Calculated properties

r²SCAN+rVV10 run on one Co adatom on 0.25 ML N/Cu(111) (remark: functionals disagree on its spin; the added element's arrangement is assumed) finished: closest N separation at the diffusion saddle point (lowest-barrier hop) = 1.72 Å, height h at the TS of the most favorable hop, above the top atom of the clean surface = 1.02 Å, Bader charge at the saddle point for the most favorable hop = 1.00 e, absolute Hirshfeld spin moment of the adatom at the saddle point of the easiest hop = 1.89 Bohr magnetons